DFT results

PET-OMat-S (machine-learned potential) predicts that C49 hafnium disilicide (Cmcm) (biaxially strained by +0.5% in the (010) plane) has a frequency of the lowest Γ-point optical mode (negative values denote imaginary frequencies) of 102.4 cm^-1.

SG4 predicts that Ti5Te (Cmmm) has a frequency of the lowest Γ-point optical mode (negative values denote imaginary frequencies) of 131.8 cm^-1.

PET-OMat-S (machine-learned potential) predicts that GaAl2B2P5 (R3m) (constrained to the GaAl2B2As5 lattice) has a frequency of the lowest Γ-point optical mode (negative values denote imaginary frequencies) of 75.48 cm^-1.

PBEsol gives Zr2CSb (R-3m) a frequency of the lowest Γ-point optical mode (negative values denote imaginary frequencies) of 96.27 cm^-1, a phonon-limited in-plane resistivity ρab at 300 K of 24.33 μΩ-cm, a c-axis resistivity due to electron-phonon scattering at 300 K of 69.12 μΩ-cm, an electron-phonon coupling constant λ of 0.710 and an electron mean free path at 300 K of 3.770 nm.

PBEsol gives TiPtSi (P-62m) a frequency of the lowest Γ-point optical mode (negative values denote imaginary frequencies) of 71.96 cm^-1.

r²SCAN+rVV10 gives Mo2TiS5Se (Cm) a frequency of the lowest Γ-point optical mode (negative values denote imaginary frequencies) of 67.39 cm^-1.

PBEsol predicts that Hg4SSe3 (P-43m) has a frequency of the lowest Γ-point optical mode (negative values denote imaginary frequencies) of 19.05 cm^-1.

r²SCAN predicts that InGa2AlAs4 (I-42m) has a frequency of the lowest Γ-point optical mode (negative values denote imaginary frequencies) of 73.39 cm^-1.